| Compound | Symmetry | System | Theory | Remark | Result | observed |
|---|---|---|---|---|---|---|
| FeCoNi | No. 107 | - | SevenNet-0 (machine-learned potential) | doubtful: it relaxed to a cell whose proportions differ from the given one's by over 8% | E$_{form}$ 0.02 eV per atom | - |
| stishovite (SiO$_{2}$) | No. 136 | (110) surface plane, 5.9-Å-thick slab | HSE06@PBE | - | ionization potential (IP) 9.46 eV | SiO2 (amorphous): ionisation energy = 9.4 eV |
| Cd$_{2}$ZnSTe$_{2}$(11$\bar{2}$0) surface | No. 156 | 8.6-Å-thick slab | DFT-PBE | - | ionization potential (IP) 5.33 eV | - |
| Sc5InN6 | Cmmm | - | DFT-PBE | doubtful | m$_{h}$* (harmonic average over directions) 0.339 m_e | - |
| Cd2SeS | P-4m2 | - | DFT-PBEsol | - | unit-cell parameter a 4.219 Å; lattice constant c 17.84 Å | - |
| TiVSi$_{4}$ | No. 22 | - | PET-MAD-S 1.6 (machine-learned potential) | without LO-TO splitting | maximum zone-center phonon frequency (no LO-TO splitting) 461 cm^-1 | - |
| Cs3RbO2 | R-3m | - | SevenNet-l3i5+D3(BJ) (machine-learned potential) | - | single-crystal elastic constant C44 2.58 GPa; maximum phonon frequency at Γ (simulation cell) 251.9 cm^-1; polycrystalline Poisson's ratio ν (Hill average) 0.358; isotropic aggregate V$_{P}$ 2.170 km s⁻¹; transverse sound velocity v$_{t}$ of the polycrystalline aggregate 1.021 km s⁻¹; θ$_{D}$ from elastic constants 105.8 K | - |
| ScZnInO$_{4}$ | No. 160 | - | SevenNet-0 (machine-learned potential) | - | single-crystal elastic constant C44 46.57 GPa; polycrystalline Poisson's ratio ν (Hill average) 0.351; isotropic aggregate V$_{P}$ 6.340 km s⁻¹; transverse sound velocity v$_{t}$ of the polycrystalline aggregate 3.036 km s⁻¹; θ$_{D}$ from elastic constants 431.5 K | - |
| Al$_{2}$BP$_{3}$ | No. 6 | - | PW91 | doubtful: it includes the strain energy of another functional's geometry | E$_{form}$ -0.39 eV per atom | - |
| ZrTiBr$_{2}$ | No. 156 | - | DFT (LDA) | - | near-Fermi-level density of states (DOS, window half-width ≈ 0.2 eV) 0.607 states/eV per atom; mean magnitude of the group velocity on the Fermi surface 1.835 10⁵ m/s | - |
| Cu2TlTe2 | I4/mmm | (100) surface, 5.9 Å film | DFT-PBEsol | - | near-Fermi-level density of states (DOS, window half-width ≈ 0.2 eV) 0.425 states/eV per atom | - |
| Cd3F2Br4 | I4/mmm | - | DFT-PBEsol | - | E$_{form}$ -1.24 eV per atom | - |
| Bi1 Ge1 Sb1 Te4 | R3m | - | DFT (LDA) | doubtful: the gap is so narrow that the bands may be inverted | m$_{e}$* 0.08 m_e | - |
| Tl$_{2}$O | No. 166 | - | DFT-r2SCAN | - | m$_{e}$* 0.17 m_e | - |
| InGa$_{2}$AlAs$_{4}$ | No. 6 | - | SCAN | - | calculated gap between the highest occupied and lowest unoccupied levels 0.215 eV | - |
| Fe$_{3}$Pt | - | slab model of the (111) surface, about 9 Å thick, with nickel in place of the outermost iron | DFT-PBEsol | - | magnetization M 1.47 Bohr magnetons per atom | - |